r²SCAN, quasi-harmonic to first order gives the calcium tin nitride CaSnN2 (space group R-3m) a mean linear thermal expansion at 300 K by r2SCAN of 8.8 10⁻⁶/K, a mean linear thermal expansion from 300 to 1000 K by r2SCAN of 10.2 10⁻⁶/K, a mean Grüneisen parameter at 300 K by r2SCAN of 1.61 and a thermal pressure coefficient at 300 K by r2SCAN of 4.05 MPa/K.
r²SCAN+rVV10 predicts that Ga2SbAs (space group Pna21) has a shear modulus of 40 GPa and a Young's modulus of 100 GPa.
r²SCAN+rVV10 predicts that PbGeTe2 (space group R3m) has a volume of 31 Å³/atom.
r²SCAN+U predicts that ilmenite-type MgMnO3 has a shear modulus of 103 GPa and a Young's modulus of 260 GPa.